ordered Sc$_{0.6}$Al$_{0.4}$N in R$\bar{3}$m was studied in PBE, where its hole effective mass m$_{h}$* harmonically averaged over directions equals 0.451 mₑ. Within PET-OMAD-S (machine-learned potential), PbNbC$_{2}$ in P$\bar{3}$m1 (remark: without LO-TO splitting) is found to have a highest Γ-point phonon frequency of 643 cm⁻¹. Within PBE+D3(BJ), ordered TiSSe$_{0.5}$Te$_{0.5}$ in P3m1 is found to have a formation energy per atom of -1.2 eV atom⁻¹. Within PBEsol, ordered ZnGa$_{1.5}$Al$_{0.5}$O$_{4}$ in R$\bar{3}$m (+1.5% (0001) biaxial strain) is found to have a strain perpendicular to the (0001) plane of -0.972 %. Within PET-OMAD-S (machine-learned potential), BiP$_{3}$Se$_{2}$Te$_{4}$ in Imm2 (at a pressure of 6 GPa) is found to have a cell volume per atom of 22 Å3/atom. Within PBEsol, In$_{2}$CuSbS$_{2}$ in I$\bar{4}$m2 is found to have a formation energy per atom of -0.3 eV atom⁻¹. Within r2SCAN, Nb$_{2}$TaCN$_{2}$ in Imm2 is found to have a mean density of states in a window of roughly ±0.2 eV centred on E$_{F}$ of 0.295 states/eV per atom. Within mBJ, ordered Ge$_{0.25}$Si$_{0.75}$O$_{2}$ in C2 is found to have a hole effective mass m$_{h}$* harmonically averaged over directions of 3.284 mₑ. Within r2SCAN, GaMn$_{3}$N in Pm$\bar{3}$m (remark: doubtful; without LO-TO splitting) is found to have a highest Γ-point phonon frequency of 617 cm⁻¹. Within SevenNet-0 (machine-learned potential), SnTiPb$_{2}$O$_{6}$ in I4/m (+0.5% (110) biaxial strain) is found to have a cell volume per atom of 13 Å3/atom. Within WC, RuCoPtIr in P4mm (on the lattice of RuCoPtNi) is found to have a mean density of states in a window of roughly ±0.2 eV centred on E$_{F}$ of 1.063 states/eV per atom, an average electron speed at the Fermi level of 3.938 10⁵ m/s, a near-E$_{F}$ spin polarization of -20.89 % and a maximum spin magnetic moment on a single atom of 1.221 Bohr magnetons. pyrochlore Os$_{2}$Cd$_{2}$O$_{7}$ (-3% axial strain along [111] at fixed cross-section) was studied in PBEsol, where its ⟨d$_{NN}$⟩ equals 1.985 angstrom, its smallest first-neighbour distance of cadmium equals 2.158 angstrom and its distance from cadmium to the furthest atom in its first coordination sphere equals 2.192 angstrom. SnPtHf in F$\bar{4}$3m (in the TiPtSn lattice) was studied in r2SCAN, where its hole effective mass m$_{h}$* harmonically averaged over directions equals 0.398 mₑ. When unstrained Ge2Sb2Te5 (hexagonal, P-3m1) is measured, the optical gap is 0.5 eV. hexagonal Ge$_{2}$Sb$_{2}$Te$_{5}$ (+1% uniaxial strain parallel to [11$\bar{2}$0]) was studied in HSE06@PBE, where its theoretical smallest valence-to-conduction band gap at the same k-point equals 0.466 eV. NiRu$_{2}$Si$_{6}$ in I4/mmm was studied in PET-OMat-S (machine-learned potential), where its cell volume per atom equals 15 Å3/atom. Ti2VCu3 in P3m1 (at 2 GPa) was studied in LDA, where its cell volume per atom equals 13 Å3/atom.